a free-standing (011) film of 12 cation layers cut from polar orthorhombic (Pca21) HfO2, polar axis c, with 3 H2O taken up on each face and 1 × (H⁺ taken off on the positive face and H⁺ added on the negative face) per 37 Å² cell | r2SCAN+rVV10 (remark: not checked against measurements) | Δd_7,8/d_bulk (cation layers counted from the positive-polarization face): -0.2 % | Δd_8,9/d_bulk (cation layers counted from the positive-polarization face): 0.2 % | Δd_9,10/d_bulk (cation layers counted from the positive-polarization face): -0.2 % | Δd_10,11/d_bulk (cation layers counted from the positive-polarization face): 1.3 % | Δd_11,12/d_bulk (cation layers counted from the positive-polarization face): -4.2 %